Calculated properties

crystal, space group, case, method, volume per atom [Å³/atom]
ordered InP₀.₈Sb₀.₂, R3m, (0001)-plane biaxial strain: -2%, DFT-PBEsol, 26.4